DFT results

| crystal | symmetry | system | theory | result |
|---|---|---|---|---|
| In₄Ga₄As₇Sb | #6 | magnesium substitutional on indium (MgIn) (site 4 of 4), 1 of 8 replaced | r²SCAN | computed highest occupied to lowest unoccupied eigenvalue gap 0.000 eV |
| Na4AuCoO5 | Cmcm | neutral Au vacancy, 44-atom cell | HSE | computed highest occupied to lowest unoccupied eigenvalue gap 0.316 eV; total spin moment per cell 15 Bohr magnetons; maximum atom-resolved spin moment 2.936 Bohr magnetons |
| TaFe₂Al | #123 | neutral vacant iron site (VFe), 32 atoms/cell | r2SCAN+rVV10 | computed highest occupied to lowest unoccupied eigenvalue gap 0.000 eV |
| TiPdSi | Pnma | Zr substituting for Ti, 1 in 8 | HSE | computed highest occupied to lowest unoccupied eigenvalue gap 0.000 eV |